Calculated properties

r2SCAN gives half-Heusler HfPdSn in F-43m a ρ of 10.60 g/cc, a formation energy with respect to competing phases of -172 meV atom⁻¹ and an energy of cohesion of 5.35 eV/atom.

r2SCAN gives rhombohedral Lu1 N2 Sc1 in R-3m a ρ of 8.35 g/cc, a formation energy with respect to competing phases of 22 meV atom⁻¹ and an energy of cohesion of 6.59 eV/atom.